Simulation summary

formula  case  functional  remark  ΔBE (Ru 3d, Fermi-referenced solid minus vacuum-referenced RuO₄ gas) [eV]  Ru 3d XPS peak shift on the binding-energy scale, measured from the mean position inside the defect-free electrode [eV]
a-SiO₂ between two Ru(0001) contacts (1.1 extra O/nm²)  Ru atom (bonded to 1 O at 1.93 Å and 9 Ru at 2.55 to 2.77 Å; bonded to the added O; 4.1 Å into the electrode from the electrode's other outer plane) at interstitial O (3.5 Å into the electrode from the electrode's outer plane) in a stack  LAK ΔSCF on r2SCAN geometries  atoms' shifts narrowly missed their lab check; one small model of the interface  -15.02  0.20